La2Rh2Ga (Cmce), (110) surface, 7.6 Å film by r2SCAN+SOC → E_vac − E_F 3.07 eV
(100) RbMgAgTe2 surface (I-4m2, no. 119), 13.4 Å film by HISS+SOC (remark: doubtful: it includes the strain energy of another functional's geometry) → surface energy per unit area 0.30 J/m²
In2S3 (I41/amd, no. 141), As atom occupying a S lattice site (site 1 of 3), 1 in 24 by r²SCAN → lattice parameter along the a axis 7.682 Å, unit-cell edge length c 32.87 Å, mean dopant–neighbour distance over the 4 closest atoms 2.683 Å, change in average atomic volume 0.809 %
MgHfPtZn (F-43m), Al substituting for Pt, 25% Al by r²SCAN → mean density of states in a window of roughly ±0.4 eV centred on E_F 0.308 states/eV per atom
AgCo2GaF8 (Cmmm, no. 65) by LDA (remark: not the ground state; doubtful) → computed largest gap near E_F 0.286 eV
TiPd4Al3 (R-3m, no. 166), neutral Al on the Ti site, 32-atom cell by MS1 → mean density of states in a window of roughly ±0.4 eV centred on E_F 0.438 states/eV per atom
SrPd3CuAg (P63/mmc, no. 194) by BEEF-vdW → mean atomic volume 19.8 Å^3/atom
(10-11) Y3Se2 surface (R-3c, no. 167), 11.3 Å film by rMS-RPBEl → E_vac − E_F 2.79 eV
Rb4HfTe4 (I-42m) by r2SCAN+SOC → computed VBM–CBM gap 2.59 eV
TaAu5 (C2/m) by LDA (remark: doubtful: it includes the strain energy of another functional's geometry) → formation energy from the elements 0.01 eV per atom
(110) Ti2MnFe surface (Fm-3m, no. 225), 6.2 Å film by r²SCAN (remark: doubtful) → mean NN distance 2.543 Å, slab thickness d between the centres of the outermost atoms 4.518 Å, minimum interatomic distance 2.491 Å
ordered AcOBr0.25Cl0.75 (I4mm, no. 107) by HSE → computed VBM–CBM gap 5.77 eV